Compound & Space group & Case & Method & Remark & Lowest optical phonon at the zone centre (negative if imaginary) [cm⁻¹] \\
\hline
C30H36Br2N2O4 & P-1 & at 0.5 GPa & rVV10 & doubtful: the cell isn't fully relaxed & 32.57 \\
Ag2IrBr6 & R-3, #148 & - & rVV10 & - & 32.26 \\
VMo7 & P4/mmm, #123 & - & PET-OMat-S (machine-learned potential) & - & 147.3 \\
Sr2ZrNbO6 & C2/m & - & PBEsol & - & 67.88 \\
RbLiPtF6 & P312, #149 & - & PBEsol & - & 60.83 \\
Ag4Au5Zn & P2/m, #10 & - & PET-OMat-S (machine-learned potential) & - & 32.54 \\
MoAg2Co & Cmcm, #63 & - & MACE-MPA-0 (machine-learned potential) & - & -57.66 \\
Fe2CoNi8 & C2/m, #12 & - & SevenNet-l3i5 (machine-learned potential) & - & 132.2 \\